Computed values

crystal  space group  functional  bulk elastic modulus [GPa]
C$_{18}$H$_{16}$CdN$_{14}$O$_2$  #2  r2SCAN+rVV10  25
FeTiSbO6  P42nm  r2SCAN+U  215